## Ti2CN (R-3m), neutral vacancy on the titanium sublattice, 28-atom simulation cell
DFT (LDA) results
density of states N(E) averaged over approximately EF ± 0.4 eV: 0.222 states/eV per atom